Computed values

Task: estimate the r²SCAN result for Ag3Cu3AlSn (Pm).
Answer: V/N 15.5 Å3/atom

Q: What does PET-OMAD-S (machine-learned potential) give for Zr4AlIn (P-6m2)?
A: The E$_{form}$ is -0.33 eV atom⁻¹.

Q: What does PET-OMAD-S (machine-learned potential) give for TiMoN (I-4m2)?
A: The Voigt–Reuss–Hill shear modulus is 104.3 GPa, the Young's modulus (Voigt–Reuss–Hill average) is 270.2 GPa, the C$_{11}$ is 428.9 GPa, the C$_{12}$ is 129.0 GPa, the C$_{13}$ is 165.8 GPa and the C$_{33}$ is 249.8 GPa.

Task: estimate the GGA-PBEsol result for CoPd3Ge2Si2 (Pm).
Answer: E$_{form}$ -0.53 eV atom⁻¹

Q: What does GGA-PBE give for ZrN (P6$_3$/mmc)?
A: The density of states N(E) averaged over approximately E$_F$ ± 0.2 eV is 0.363 states/eV per atom.

Task: estimate the GGA-PBE result for MgPb (P4/mmm) (biaxially strained by +2.4% in the (001) plane).
Answer: lowest Γ-point phonon frequency excluding acoustic modes (imaginary reported as negative) 135.7 cm⁻¹

Task: estimate the GGA-PBEsol result for NbMnCoIn (F-43m).
Answer: DOS at E$_F$ 0.218 states/eV per atom, avg. Fermi velocity v$_F$ 1.596 10⁵ m/s, Voigt–Reuss–Hill shear modulus 91.43 GPa, Young's modulus (Voigt–Reuss–Hill average) 238.7 GPa, C$_{11}$ 312.5 GPa and C$_{12}$ 150.6 GPa

Task: estimate the GGA-PBEsol result for V$_2$AlC (P6$_3$/mmc) (lattice fixed to that of Ti$_2$AlC).
Answer: mean NN distance 2.273 Å and average distance from the V site to its 3 nearest neighbors 2.059 Å